* one additional Ag atom in an amorphous borosilicate network with four B atoms per 15 Si atoms, q = +1, ensemble mean over amorphous models, lowest-energy site in each: DFT-r2SCAN (remark: this method missed its lab check; the glass is a bond-switching model) distance from Ag to its nearest atom 2.45 Å